Crystal, Space group, Theory, Result, experiment
monoclinic ScP5, #11, r²SCAN, energy spacing of the two uppermost valence bands 0.07 eV, -
Y2FeSbO7, Imma, r2SCAN+U, G 103 GPa; modulus of elasticity 260 GPa; ν 0.27; mass density 5.79 g/cm³; B 188 GPa; elastic anisotropy (universal index) 0.03, "Y2FeSbO7 (pyrochlore, Fd-3m): density = 5.811 g/cm³ (powder, calculated from X-ray cell)"
monoclinic Ag2PbMnBr8, #10, r2SCAN+U+rVV10, mean Ag Bader volume 18.6 Å³; mean Pb Bader volume 23.1 Å³; mean Mn Bader volume 12.0 Å³; mean Br Bader volume 33.7 Å³, -
monoclinic V2W3Mo2, #12, r²SCAN, intensity reflection coefficient at 450 nm 57 %; intensity reflection coefficient at 550 nm 56 %; intensity reflection coefficient at 633 nm 58 %; intensity reflection coefficient at 650 nm 59 %, -
trigonal Na2Ti(PO4)2, #147, r2SCAN shifted to the HSE06 gap, n(0) 1.71; high-frequency dielectric constant 2.92; optical constant n at 589 nm 1.75; long-wavelength refractive-index anisotropy 0.004; Δn at 589 nm 0.004; Abbe's number 25, -
antifluorite potassium chloroplatinate, -, r2SCAN+rVV10 shifted to the HSE06 gap, lowest photon energy with direct absorption coefficient α_dir ≥ 10 μm⁻¹ 4.03 eV; α at 589 nm (direct transitions only) 0.00 per μm; ideal PCE at 0.5 μm absorber thickness (direct transitions only) 1.3 %, -
rhombohedral As4Te3, #166, r2SCAN+rVV10, enthalpy of formation 0.04 eV atom⁻¹, -
trigonal Sr3Fe2TeO9, #165, r2SCAN+U, number of electrons in occupied 3d states per Fe atom 5.7; occupied Fe 3d band centre relative to the VBM -5.02 eV; number of electrons in occupied 5s states per Te atom 0.7; occupied Te 5s band centre relative to the VBM -9.61 eV; number of electrons in occupied 5p states per Te atom 1.2; occupied Te 5p band centre relative to the VBM -5.63 eV, -
triclinic Fe2Al13, #2, r²SCAN, largest local spin moment inside an integration sphere 2.06 μB, -
rhombohedral CaCu5, #155, r²SCAN, volume per atom 14.1 Å3/atom, -
monoclinic C5H5Cl2CuNO, #14, r2SCAN+rVV10, VB1–VB2 splitting in the spin channel of the VBM 0.00 eV, -
cubic Cu2Co3MnO8, #198, r2SCAN+U, enthalpy of formation -1.24 eV atom⁻¹, -